Q: What does SevenNet-0 (machine-learned potential) give for Sc₂PtAl₄Sn₂ intermetallic [I4/mmm, No. 139]?
A: The minimum optical phonon frequency ω_min at the Γ point (imaginary modes negative) is 35.78 cm⁻¹.

Task: estimate the MACE-MPA-0 (machine-learned potential) result for strontium lead hafnium oxide (Sr₃PbHf₂O₉) [P-3m1, No. 164].
Answer: minimum optical phonon frequency ω_min at the Γ point (imaginary modes negative) -142.5 cm⁻¹

Task: estimate the DFT (r2SCAN) result for UZn₂P₂O₁₀ [C2/m, No. 12].
Answer: minimum optical phonon frequency ω_min at the Γ point (imaginary modes negative) 58.01 cm⁻¹

Q: What does MACE-MPA-0 (machine-learned potential) give for PbHg₄SSe₄ [R3m, No. 160]?
A: The minimum optical phonon frequency ω_min at the Γ point (imaginary modes negative) is -106.0 cm⁻¹.

Q: What does PET-OMat-S+D3(BJ) (machine-learned potential) give for GeGaBiSe [P3m1, No. 156]?
A: The minimum optical phonon frequency ω_min at the Γ point (imaginary modes negative) is 38.85 cm⁻¹.

Q: What does rVV10 give for C₁₂H₁₁Cl₃CoN₆ [P-1, No. 2] (at 1 GPa)?
A: The minimum optical phonon frequency ω_min at the Γ point (imaginary modes negative) is 16.08 cm⁻¹.

Q: What does r²SCAN+rVV10 give for MoPt2Se5Te [P3m1]?
A: The minimum optical phonon frequency ω_min at the Γ point (imaginary modes negative) is 20.66 cm⁻¹.

Task: estimate the PET-OMat-S (machine-learned potential) result for strontium iridium platinum silicide (Sr₂IrPtSi₂) [P-4m2, No. 115].
Answer: minimum optical phonon frequency ω_min at the Γ point (imaginary modes negative) 84.59 cm⁻¹

Task: estimate the MACE-MPA-0+D3(BJ) (machine-learned potential) result for C8H5NiS5 [P21] (at 6 GPa) (remark: doubtful: it relaxed to a cell whose proportions differ from the given one's by over 8%).
Answer: minimum optical phonon frequency ω_min at the Γ point (imaginary modes negative) 41.19 cm⁻¹

Task: estimate the MACE-MPA-0 (machine-learned potential) result for Zr₂TaMn₃ intermetallic [P4/mmm, No. 123].
Answer: minimum optical phonon frequency ω_min at the Γ point (imaginary modes negative) 69.77 cm⁻¹

Task: estimate the SevenNet-0 (machine-learned potential) result for Ti₄CuRh intermetallic [P4/mmm, No. 123].
Answer: minimum optical phonon frequency ω_min at the Γ point (imaginary modes negative) 66.08 cm⁻¹

Q: What does MACE-MPA-0 (machine-learned potential) give for Mg2ZnSnO4 [C2/m]?
A: The minimum optical phonon frequency ω_min at the Γ point (imaginary modes negative) is -60.26 cm⁻¹.

Task: estimate the hybrid DFT (HSE06) result for Nb₈In intermetallic [I4/mmm, No. 139].
Answer: minimum optical phonon frequency ω_min at the Γ point (imaginary modes negative) 89.69 cm⁻¹

Q: What does DFT (PBEsol) give for V₂WFe₂ intermetallic [R-3m, No. 166]?
A: The minimum optical phonon frequency ω_min at the Γ point (imaginary modes negative) is 197.6 cm⁻¹.

Task: estimate the rigid-ion Morse (force field) result for Ti₂SiGeO₈ [Pmma, No. 51].
Answer: minimum optical phonon frequency ω_min at the Γ point (imaginary modes negative) -78.26 cm⁻¹

Task: estimate the PET-OMat-S (machine-learned potential) result for strontium copper phosphide (SrCu₄P₃) [P4/mmm, No. 123].
Answer: minimum optical phonon frequency ω_min at the Γ point (imaginary modes negative) 50.30 cm⁻¹